1. BaPbSn₂O₆ (No. 38), +0.5% equibiaxial strain in (001): PBE+D3(BJ) hole eff. mass (directional harmonic avg.) 1.446 mₑ
2. KV₄Mn₃O₁₂ (No. 1): PBE+U net magnetic moment μ 0.9 μ_B/atom
3. Co4InZn (P-6m2): PET-OMat-S (machine-learned potential) Voigt–Reuss–Hill shear modulus 29.18 GPa, Young's modulus (Voigt–Reuss–Hill average) 81.93 GPa, C11 214.1 GPa, C12 155.7 GPa, C13 59.62 GPa, C33 298.3 GPa
4. ZnSbBiO (No. 129), under an applied pressure of 3 GPa: PBEsol density of states N(E) averaged over approximately EF ± 0.2 eV 0.279 states/eV per atom
5. NiCuAl (No. 156), +1.2% equibiaxial strain in (10-10): PBE N(EF) 0.508 states/eV per atom, average Fermi velocity 5.182 10⁵ m/s, average in-plane stress (tensile positive) 2.655 GPa
6. Pt3Fe (Pm-3m), on the lattice of Co3Fe: PBE net magnetic moment μ 0.8 μ_B/atom; vs measured: unstrained Pt3Fe (disordered, Fm-3m): saturation moment per atom = 1 μB (disordered by plastic deformation, 24.9 at.% Fe)
7. ordered Mg₀.₇₅Zn₀.₂₅O (No. 123): HSE06@PBE theoretical direct band gap 5.271 eV
8. ordered W₀.₅Mo₀.₅Se₂, freestanding sheet: HSE06 theoretical direct band gap 2.119 eV
9. Ga₂AlNP₂ (No. 44): PET-OMat-S (machine-learned potential) E_f -0.4 eV atom⁻¹
10. Pd3NiGe2Si2 (Pm): MACE-MPA-0 (machine-learned potential) Voigt–Reuss–Hill shear modulus 52.91 GPa, Young's modulus (Voigt–Reuss–Hill average) 139.6 GPa
11. Sn₂PbSi (No. 25), +1.5% equibiaxial strain in (001): PBE volume per atom 34 Å³ per atom
12. α-cristobalite silicon dioxide: PBE+D3(BJ) (remark: doubtful: it includes the strain energy of another functional's geometry) total energy with respect to the C2221 structure -4.28 meV per atom
13. InGa2B2As5 (I-4m2): PET-MAD-S 1.6 (machine-learned potential) C44 65.14 GPa, ν_VRH 0.235, empirical-model Hv 7.975 GPa, longitudinal sound velocity vl (polycrystalline) 5.285 km/s, transverse elastic wave velocity in the polycrystal 3.109 km/s, Debye characteristic temperature from elastic data 379.4 K
14. MgBr₂ (magnesium bromide) (No. 164), cell parameters taken from MgCl₂: GW (G₀W₀@PBE) theoretical direct band gap 6.896 eV
15. InGa3Se2S2 (P3m1): MACE-MPA-0+D3(BJ) (machine-learned potential) Voigt–Reuss–Hill shear modulus 22.64 GPa, Young's modulus (Voigt–Reuss–Hill average) 56.19 GPa, C11 85.41 GPa, C12 26.30 GPa, C13 10.46 GPa, C33 65.82 GPa
16. Nb₄AlN₅ (No. 166): AM05 density of states N(E) averaged over approximately EF ± 0.2 eV 0.383 states/eV per atom